Compound	System	Functional	Remark	Result
OH-terminated amorphous SiO2 (4.1 OH nm⁻²)	reaction [C2H2N3]* + Ru(EtCp)2 → EtCp* + [C2H2N3]Ru(EtCp) (Ru(EtCp)2 = bis(ethylcyclopentadienyl)ruthenium) at a full inhibitor layer of 1,2,4-triazole (bound by triazole + OH* → C2H2N3* + H2O; 3.4 per nm²), less one molecule per cell,, A = 1.45 nm² per cell	r²SCAN+rVV10	not checked against measurements; a higher saddle may lie on the way; from a constrained structure, not a true saddle; one patch of a glass that a learned potential made; the slab has a lower form	transition-state level, with the zero of energy at the separated reactants 2.70 eV; ΔE‡ (from the adsorbed state) 3.60 eV
bare (0001) face of ruthenium	reaction Ru(chd)(CO)3 → Ru(chd)(CO)2* + CO* (Ru(chd)(CO)3 = tricarbonyl(1,3-cyclohexadiene)ruthenium) at a full inhibitor layer of butylphosphonic acid (bound by BuPO3H2 → PC4H10O3* + ½ H2; 5.7 per nm²), A = 1.57 nm² per cell	r²SCAN+rVV10	not checked against measurements; a surface atom is drawn up, over an unknown barrier; other bonds change too; the reference layer relaxed to a lower form; the top may be a constrained point on the way into the layer	transition-state level, with the zero of energy at the separated reactants 5.97 eV; increase in TS energy caused by the inhibitor, relative to the uninhibited surface, each at its best site 10.03 eV
amorphous Si3N4 with 4.3 NH2 and 4.3 NH per nm²	reaction [C5H9O2]* + HfCp(NMe2)3 → NMe2* + [C5H9O2]Hf(C5H5)(NMe2)2 (HfCp(NMe2)3 = (cyclopentadienyl)tris(dimethylamido)hafnium) at a full inhibitor layer of pivalic acid (bound by tBuCOOH + NH2* → C5H9O2* + NH3; 3.4 per nm²), less one molecule per cell,, 1.16 nm² cell	rev-vdW-DF2//r²SCAN+rVV10	not checked against measurements; from a constrained structure, not a true saddle; its edge-sharing tetrahedra may be unusually reactive; one patch of a glass that a learned potential made; the slab has a lower form	transition-state level, with the zero of energy at the separated reactants 3.85 eV; ΔE‡ (from the adsorbed state) 4.61 eV
bare Cu(111)	reaction Ru(EtCp)2 → C14H17Ru* + H* (by C-H scission; Ru(EtCp)2 = bis(ethylcyclopentadienyl)ruthenium) at a full inhibitor layer of 1-octanethiol (bound by OctSH → C8H17S* + ½ H2; 6.1 per nm²), less one molecule per cell,, 1.48 nm² cell	r²SCAN+rVV10	not checked against measurements; a structure isn't fully relaxed; from a constrained structure, not a true saddle	transition-state level, with the zero of energy at the separated reactants 3.24 eV; ΔE‡ (from the adsorbed state) 3.88 eV; increase in TS energy caused by the inhibitor, relative to the uninhibited surface, each at its best site 3.28 eV
bare W(110)	reaction MoOCl4 → MoOCl3* + Cl* at a full inhibitor layer of bis(dimethylamino)dimethylsilane (bound by SiMe2(NMe2)2 → SiC4H12N* + C2H6N*; 1.3 per nm²), 1.48 nm² cell	rev-vdW-DF2//r²SCAN+rVV10	not checked against measurements; from a constrained structure, not a true saddle	transition-state level, with the zero of energy at the separated reactants -3.95 eV
bare (100) face of TiN	reaction Ru(EtCp)2 → C14H17Ru* + H* (by C-H scission, on the surface's metal atoms; Ru(EtCp)2 = bis(ethylcyclopentadienyl)ruthenium) at a full inhibitor layer of butanal (bound by butanal → C4H7O* + ½ H2; 5.6 per nm²), A = 1.78 nm² per cell	r²SCAN+rVV10	not checked against measurements; a higher saddle may lie on the way; an unconfirmed saddle	transition-state level, with the zero of energy at the separated reactants 2.42 eV; ΔE‡ (from the adsorbed state) 3.25 eV; increase in TS energy caused by the inhibitor, relative to the uninhibited surface, each at its best site 2.09 eV
OH-terminated amorphous HfO2 (6.7 OH nm⁻²)	reaction Hf(NMe2)4 → HfC8H24N4(H)* (in which the surface's O-H bond parts, with what it took from the surface in brackets; Hf(NMe2)4 = tetrakis(dimethylamido)hafnium) at a full inhibitor layer of ethanol (bound by EtOH + OH* → C2H5O* + H2O; 5.9 per nm²), A = 1.19 nm² per cell	HSE06-D3(BJ)//r²SCAN+rVV10	not checked against measurements; one patch of a glass that a learned potential made	transition-state level, with the zero of energy at the separated reactants 1.61 eV; ΔE‡ (from the adsorbed state) 2.53 eV; increase in TS energy caused by the inhibitor, relative to the uninhibited surface, each at its best site 4.09 eV
OH-terminated amorphous Al2O3 (7.2 OH nm⁻²)	reaction [C4H12NSi]* + Mo(cht)(CO)3 → [C4H12NSi]Mo(cht)(CO)2* + CO (Mo(cht)(CO)3 = tricarbonyl(cycloheptatriene)molybdenum) at a full inhibitor layer of bis(dimethylamino)dimethylsilane (bound by SiMe2(NMe2)2 + H* → SiC4H12N* + C2H7N; 1.8 per nm²), A = 1.11 nm² per cell	rev-vdW-DF2//r²SCAN+rVV10	not checked against measurements; a spectator ligand has slipped on or left its metal; an unconfirmed saddle; one patch of a glass that a learned potential made; the slab has a lower form	transition-state level, with the zero of energy at the separated reactants 1.28 eV; ΔE‡ (from the adsorbed state) 1.89 eV